{"formula": "KNaCu2TeS", "sg": "Pmmn", "case": "Ni on Cu's site", "xc": "the study of a defect (r²SCAN, along one configuration coordinate)", "defect luminescence FWHM at 300 K [eV]": 0.31, "Huang–Rhys parameter S of the defect center": 15.2}
{"formula": "MoTaCsSe2S2", "sg": "Pmm2", "case": "non-spin-polarized", "xc": "r²SCAN+rVV10", "volume per atom [Å^3/atom]": 24.6}